First-principles data

Q: What does PET-OMAD-S (machine-learned potential) give for 39R-SiC in R3m, rhombohedral (biaxially strained by +4.5% in the (0001) plane)?
A: The strain energy is 67.49 meV atom⁻¹ and the average of the two in-plane principal stresses (tension taken as positive) is 21.24 GPa.